DFT results

According to HSE06 (partly with r²SCAN force constants) + T-matrix and Boltzmann transport, Mg on In's site in ZnInGaO4 (R3m) (ordered model, charge +1, no free-carrier scattering, 1e20 defects/cm³) (remark: the same calculation in r2SCAN missed its lab check on dopants that give free carriers; the defect's scattering is probably a little low; the real, disordered material conducts heat much less well) has a lattice thermal conductivity perpendicular to the c axis at room temperature of 20.8 W/m-K and a phonon thermal conductivity parallel to the c-axis at room temperature of 16.0 W/m-K. At the r²SCAN + T-matrix and Boltzmann transport level, Se on C's site in 3C-SiC (F-43m) (charge +1, 1 unpaired electron, no free-carrier scattering, 1e20 defects/cm³) (remark: this method missed its lab check on dopants that give free carriers; leaves out scattering by the defect's spin or reorientation; may not be converged in the phonon mesh; sensitive to a small gap between the defect's levels) shows a κ_lat at room temperature with the defects modeled as pure mass disorder of 230 W/m-K. According to PBEsol (partly with r²SCAN force constants) + T-matrix and Boltzmann transport, Hf on Al's site in wurtzite AlN (P63mc) (charge +1, no free-carrier scattering, 1e20 defects/cm³) (remark: the same calculation in r2SCAN missed its lab check on dopants that give free carriers; the defect's scattering is probably a little low) has a lattice thermal conductivity perpendicular to the c axis at room temperature of 103 W/m-K and a phonon thermal conductivity parallel to the c-axis at room temperature of 108 W/m-K. At the PBEsol (partly with r²SCAN force constants) + T-matrix and Boltzmann transport level, indium at the silicon position in β-Si3N4 (P63/m) (charge state -1, free-carrier scattering neglected, directionally averaged) (remark: the same calculation in r2SCAN missed its lab check on dopants that give free carriers; the defect's scattering is probably a little low; may not be converged in the phonon mesh; rough, as it's largely extrapolated to long waves; this method makes the pure crystal's conductivity far too high) shows a 300 K lattice thermal conductivity at a defect density of 1E21 cm-3 of 17.8 W/m-K. At the PBEsol (partly with r²SCAN force constants) + T-matrix and Boltzmann transport level, palladium at the aluminum position in alpha-Al2O3 (charge state +1, free-carrier scattering neglected, directionally averaged) (remark: the same calculation in r2SCAN missed its lab check on dopants that give free carriers; the defect's scattering is probably a little low) shows a lattice contribution to the thermal conductivity at room temperature with 1 × 10¹⁷ defects per cm³ of 36.5 W/m-K, a κ_lat(300 K) at a defect concentration of 1×10¹⁸ cm⁻³ of 36.3 W/m-K, a phonon contribution to the thermal conductivity at room temperature with 1 × 10¹⁹ defects per cm³ of 35.3 W/m-K, a phonon thermal conductivity at room temperature and a defect density of 1 × 10²⁰ cm⁻³ of 29.0 W/m-K and a 300 K lattice thermal conductivity at a defect density of 1E21 cm-3 of 15.3 W/m-K. According to r²SCAN + T-matrix and Boltzmann transport, an interstitial copper atom in bixbyite In2O3 (defect charge +1, carrier-phonon scattering not included) (remark: this method missed its lab check on dopants that give free carriers; the defect's scattering is probably a little low; rough, as an atom is too loosely held to be harmonic) has a lattice contribution to the thermal conductivity at room temperature with 1 × 10¹⁷ defects per cm³ of 13.4 W/m-K, a κ_lat(300 K) at a defect concentration of 1×10¹⁸ cm⁻³ of 13.1 W/m-K, a phonon contribution to the thermal conductivity at room temperature with 1 × 10¹⁹ defects per cm³ of 11.4 W/m-K and a phonon thermal conductivity at room temperature and a defect density of 1 × 10²⁰ cm⁻³ of 7.44 W/m-K. At the PBEsol (partly with r²SCAN force constants) + T-matrix and Boltzmann transport level, an interstitial copper atom in zincblende AlP (q = +1, defect density 1×10²⁰ cm⁻³, without phonon-carrier scattering) (remark: the same calculation in r2SCAN missed its lab check on dopants that give free carriers; the defect's scattering is probably a little low) shows a κ_L (300 K, massless defect, IFC perturbation only) of 70.0 W/m-K. At the HSE06 (partly with r²SCAN force constants) + T-matrix and Boltzmann transport level, interstitial Zn in diamond cubic Si (Fd-3m) (neutral, 1e20 defects/cm³) (remark: the same calculation in r2SCAN missed its lab check; from a small supercell, whose images affect the defect strongly) shows a κ_L (300 K, massless defect, IFC perturbation only) of 132 W/m-K. At the PBEsol (partly with r²SCAN force constants) + T-matrix and Boltzmann transport level, molybdenum at the gallium position in corundum-type Ga2O3 (direction-averaged, q = +3, n_def = 1e20 cm⁻³, carrier-phonon scattering not included) (remark: the same calculation in r2SCAN missed its lab check on dopants that give free carriers; the change in the bonds probably reaches beyond the atoms calculated) shows a κ_lat at room temperature with the defects modeled as pure mass disorder of 15.1 W/m-K. According to r²SCAN + T-matrix and Boltzmann transport, Hf on C's site in C (Fd-3m) (neutral) (remark: this method missed its lab check) has a lattice contribution to the thermal conductivity at room temperature with 1 × 10¹⁷ defects per cm³ of 2280 W/m-K, a κ_lat(300 K) at a defect concentration of 1×10¹⁸ cm⁻³ of 2020 W/m-K, a phonon contribution to the thermal conductivity at room temperature with 1 × 10¹⁹ defects per cm³ of 1220 W/m-K and a phonon thermal conductivity at room temperature and a defect density of 1 × 10²⁰ cm⁻³ of 330 W/m-K. At the PBEsol (partly with r²SCAN force constants) + T-matrix and Boltzmann transport level, lanthanum at the gallium position in zincblende GaAs (F-43m) (neutral, La relaxed off-center) (remark: the same calculation in r2SCAN missed its lab check; from a small supercell, whose images affect the defect strongly) shows a lattice contribution to the thermal conductivity at room temperature with 1 × 10¹⁷ defects per cm³ of 35.8 W/m-K, a κ_lat(300 K) at a defect concentration of 1×10¹⁸ cm⁻³ of 34.5 W/m-K, a phonon contribution to the thermal conductivity at room temperature with 1 × 10¹⁹ defects per cm³ of 28.3 W/m-K, a phonon thermal conductivity at room temperature and a defect density of 1 × 10²⁰ cm⁻³ of 15.3 W/m-K and a 300 K lattice thermal conductivity at a defect density of 1E21 cm-3 of 5.67 W/m-K. According to PBEsol (partly with r²SCAN force constants) + T-matrix and Boltzmann transport, fluorine at the oxygen position in rutile SnO2 (P42/mnm) (charge state +1, free-carrier scattering neglected, directionally averaged) (remark: the same calculation in r2SCAN missed its lab check on dopants that give free carriers; the defect's scattering is probably a little low) has a lattice contribution to the thermal conductivity at room temperature with 1 × 10¹⁷ defects per cm³ of 38.4 W/m-K, a κ_lat(300 K) at a defect concentration of 1×10¹⁸ cm⁻³ of 38.3 W/m-K, a phonon contribution to the thermal conductivity at room temperature with 1 × 10¹⁹ defects per cm³ of 38.0 W/m-K, a phonon thermal conductivity at room temperature and a defect density of 1 × 10²⁰ cm⁻³ of 35.3 W/m-K and a 300 K lattice thermal conductivity at a defect density of 1E21 cm-3 of 23.7 W/m-K. According to PBEsol (partly with r²SCAN force constants) + T-matrix and Boltzmann transport, boron vacancies in BN (F-43m) (defect charge -3, carrier-phonon scattering not included) (remark: the same calculation in r2SCAN missed its lab check on dopants that give free carriers; the defect's scattering is probably a little low; a lower structure may have been missed; this charge state may not be the stable one) has a lattice contribution to the thermal conductivity at room temperature with 1 × 10¹⁷ defects per cm³ of 868 W/m-K, a κ_lat(300 K) at a defect concentration of 1×10¹⁸ cm⁻³ of 857 W/m-K, a phonon contribution to the thermal conductivity at room temperature with 1 × 10¹⁹ defects per cm³ of 770 W/m-K, a phonon thermal conductivity at room temperature and a defect density of 1 × 10²⁰ cm⁻³ of 461 W/m-K and a 300 K lattice thermal conductivity at a defect density of 1E21 cm-3 of 182 W/m-K. According to PBEsol (partly with r²SCAN force constants) + T-matrix and Boltzmann transport, Al on Ga's site in wurtzite GaN (P63mc) (neutral, averaged over directions) (remark: the same calculation in r2SCAN missed its lab check) has a lattice contribution to the thermal conductivity at room temperature with 1 × 10¹⁷ defects per cm³ of 224 W/m-K, a κ_lat(300 K) at a defect concentration of 1×10¹⁸ cm⁻³ of 223 W/m-K, a phonon contribution to the thermal conductivity at room temperature with 1 × 10¹⁹ defects per cm³ of 212 W/m-K, a phonon thermal conductivity at room temperature and a defect density of 1 × 10²⁰ cm⁻³ of 164 W/m-K and a 300 K lattice thermal conductivity at a defect density of 1E21 cm-3 of 88.5 W/m-K.